Computed values

## Ti2MnCdO6 (space group Pmc2_1)
r2SCAN results
net magnetic moment μ: 0.00 μB/atom

## half-Heusler BiCuMg, (110)-plane biaxial strain: +2.25%
PET-OMAD-S (machine-learned potential) results
remark: without LO-TO splitting
ω_max(Γ): 189 1/cm

## GaAgPtCd (space group F-43m), in the InPtAgGa lattice
PBEsol results
calculated energy band gap: 0.00 eV

## Te (space group Pbam), at 4 GPa
WC results
remark: doubtful: differences from other cells or methods may come from unequal k-meshes, smearings or other settings
density of states within about 0.4 eV of the Fermi energy: 0.530 states/eV per atom